DFT results

crystal, symmetry, system, theory, remark, result
TaPb2ScO6, Amm2, "(100) biaxial strain, ε∥ = +4.5%, ε⊥ = 0", GGA-PBE, -, average nearest-neighbor distance 2.054 Å; shortest Sc–X distance (X in the first shell) 2.062 Å; distance from Sc to its farthest first-shell neighbor 2.337 Å
Ga4SbP3As2, Cm, "(001) biaxial strain, ε∥ = +2%, ε⊥ = 0", GGA-PBEsol, -, average nearest-neighbor distance 2.436 Å; shortest Ga–X distance (X in the first shell) 2.379 Å; distance from Ga to its farthest first-shell neighbor 2.514 Å
B1 lithium chloride, -, under uniaxial strain of +1% in the [111] direction, r²SCAN, doubtful, average nearest-neighbor distance 2.564 Å; shortest Cl–X distance (X in the first shell) 2.564 Å; distance from Cl to its farthest first-shell neighbor 2.564 Å
NiFeMn, I4mm, "+2.25% [001] uniaxial strain, lateral dimensions fixed", GGA-PBE, not the ground state, average nearest-neighbor distance 2.445 Å; shortest Ni–X distance (X in the first shell) 2.445 Å; distance from Ni to its farthest first-shell neighbor 2.568 Å
chalcopyrite silver aluminum diselenide, -, in the unit cell of AgGaSe2, GGA-PBE, -, average nearest-neighbor distance 2.502 Å; mean distance d_avg of the 4 nearest atoms from the Al site 2.438 Å
Ga2PSb, R-3m, on the lattice of In2PSb, GGA-PBE, -, average nearest-neighbor distance 2.822 Å; mean distance d_avg of the 6 nearest atoms from the Ga site 2.952 Å
CsGeI3 (caesium germanium iodide), P2_1/m, in the unit cell of RbGeI3, GGA-PBE, -, average nearest-neighbor distance 3.005 Å; mean distance d_avg of the 7 nearest atoms from the Cs site 3.975 Å
Ni3Au, R-3m, +0.75% shear strain between [1-100] and [11-20], GGA-PBEsol, -, average nearest-neighbor distance 2.469 Å; shortest Ni–X distance (X in the first shell) 2.416 Å; distance from Ni to its farthest first-shell neighbor 2.704 Å
PdIrSi2, Pmn2_1, "(001) biaxial strain, ε∥ = +3%, ε⊥ = 0", r²SCAN, -, average nearest-neighbor distance 2.419 Å; shortest Ir–X distance (X in the first shell) 2.434 Å; distance from Ir to its farthest first-shell neighbor 3.035 Å
BiSb5Se3Te6, -, "2D sheet, εxx = +1.5%, other strain components zero, x ∥ shortest lattice vector", GGA-PBEsol, -, average nearest-neighbor distance 2.974 Å; thickness d from the bottommost to the topmost atom 7.050 Å; shortest Se–X distance (X in the first shell) 2.991 Å; distance from Se to its farthest first-shell neighbor 3.047 Å
TiSSe, R3m, on the lattice of MoSSe, PBE+D3(BJ), -, average nearest-neighbor distance 2.429 Å; mean distance d_avg of the 6 nearest atoms from the Ti site 2.459 Å
InAu2Zr2, P4/mbm, in the unit cell of Zr2Ni2In, GGA-PBE, -, average nearest-neighbor distance 2.669 Å; mean distance d_avg of the 9 nearest atoms from the Au site 2.734 Å
NbScCa2O6, P4/mmm, in the unit cell of Sr2ScNbO6, r²SCAN, -, average nearest-neighbor distance 2.128 Å; mean distance d_avg of the 12 nearest atoms from the Ca site 2.885 Å
GeBiSbTe4, R3m, "+2.4% [1-100] uniaxial strain, lateral dimensions fixed", rev-vdW-DF2, -, average nearest-neighbor distance 3.031 Å; shortest Bi–X distance (X in the first shell) 3.098 Å; distance from Bi to its farthest first-shell neighbor 3.249 Å
MnP-type platinum monosilicide, -, "+3% [001] uniaxial strain, lateral dimensions fixed", GGA-PBEsol, -, average nearest-neighbor distance 2.434 Å; shortest Pt–X distance (X in the first shell) 2.434 Å; distance from Pt to its farthest first-shell neighbor 2.972 Å
ScTaCd2As2, F222, on the lattice of ScTaGa2As2, GGA-PBEsol, -, average nearest-neighbor distance 2.675 Å; mean distance d_avg of the 10 nearest atoms from the Cd site 2.830 Å
MgCu3PdV3, P4mm, in the unit cell of V3PdCu3Zn, GGA-PBEsol, -, average nearest-neighbor distance 2.541 Å; mean distance d_avg of the 12 nearest atoms from the Mg site 2.636 Å
VTiHf2O8, Cm, "(001) biaxial strain, ε∥ = +3.6%, ε⊥ = 0", GGA-PBEsol, -, average nearest-neighbor distance 1.901 Å; shortest V–X distance (X in the first shell) 1.669 Å; distance from V to its farthest first-shell neighbor 1.669 Å
SnHfCl8, P2, "-4.5% [100] uniaxial strain, lateral dimensions fixed", PBE+D3(BJ), -, average nearest-neighbor distance 2.381 Å; shortest Hf–X distance (X in the first shell) 2.314 Å; distance from Hf to its farthest first-shell neighbor 2.660 Å
Cu3Co4, P3m1, [1-100]–[11-20] shear strain: +4.5%, GGA-PBEsol, -, average nearest-neighbor distance 2.405 Å; shortest Cu–X distance (X in the first shell) 2.422 Å; distance from Cu to its farthest first-shell neighbor 2.553 Å
WNb2HfN4, Pmm2, "(001) biaxial strain, ε∥ = +1.5%, ε⊥ = 0", GGA-PBEsol, -, average nearest-neighbor distance 2.187 Å; shortest Nb–X distance (X in the first shell) 2.193 Å; distance from Nb to its farthest first-shell neighbor 2.256 Å
rock-salt AgCl, Fm-3m, on the lattice of AgBr, GGA-PBEsol, -, average nearest-neighbor distance 2.841 Å; mean distance d_avg of the 6 nearest atoms from the Cl site 2.841 Å
Cu3HgC, Pm-3m, "+2.4% biaxial strain in the (001) plane, other dimensions held", GGA-PBE, -, average nearest-neighbor distance 2.196 Å; shortest Cu–X distance (X in the first shell) 2.004 Å; distance from Cu to its farthest first-shell neighbor 2.052 Å
MoHfSe4, P2/m, in the unit cell of HfVSe4, PBE+D3(BJ), -, average nearest-neighbor distance 2.589 Å; mean distance d_avg of the 6 nearest atoms from the Mo site 2.578 Å
ordered Zr0.25Ti0.75O2, Cm, [001]–[010] shear strain: +4.5%, GGA-PBE, "doubtful: the cells may differ in a second way, such as a distortion that only some of them made, so their differences needn't come from the stated change", average nearest-neighbor distance 1.929 Å; shortest Zr–X distance (X in the first shell) 2.018 Å; distance from Zr to its farthest first-shell neighbor 2.190 Å
AgCuS, P4/nmm, "+3.6% biaxial strain in the (100) plane, other dimensions held", GGA-PBEsol, -, average nearest-neighbor distance 2.502 Å; shortest Ag–X distance (X in the first shell) 2.660 Å; distance from Ag to its farthest first-shell neighbor 2.913 Å
Ga2InN3, P3m1, "(0001) biaxial strain, ε∥ = +3%, ε⊥ = 0", GGA-PBEsol, -, average nearest-neighbor distance 2.010 Å; shortest In–X distance (X in the first shell) 2.119 Å; distance from In to its farthest first-shell neighbor 2.205 Å
Y2Mn2O7, Fd-3m, "+1.5% biaxial strain in the (001) plane, other dimensions held", GGA-PBEsol, -, average nearest-neighbor distance 1.986 Å; shortest Y–X distance (X in the first shell) 2.155 Å; distance from Y to its farthest first-shell neighbor 2.155 Å
ordered W0.5Mo0.5Se2, -, "2D sheet, both in-plane lattice constants changed by +3%", r²SCAN, -, average nearest-neighbor distance 2.553 Å; thickness d from the bottommost to the topmost atom 3.255 Å; shortest Mo–X distance (X in the first shell) 2.557 Å; distance from Mo to its farthest first-shell neighbor 2.565 Å
Ni7Au, P4/mmm, "-4.5% biaxial strain in the (001) plane, other dimensions held", GGA-PBE, -, average nearest-neighbor distance 2.409 Å; shortest Ni–X distance (X in the first shell) 2.362 Å; distance from Ni to its farthest first-shell neighbor 2.564 Å
NiFeW4B4, C2/m, "(100) biaxial strain, ε∥ = +3%, ε⊥ = 0", GGA-PBEsol, -, average nearest-neighbor distance 2.122 Å; shortest Ni–X distance (X in the first shell) 2.131 Å; distance from Ni to its farthest first-shell neighbor 2.131 Å
In2PAs, P-4m2, "+2% biaxial strain in the (110) plane, other dimensions held", GGA-PBE, -, average nearest-neighbor distance 2.651 Å; shortest P–X distance (X in the first shell) 2.636 Å; distance from P to its farthest first-shell neighbor 2.636 Å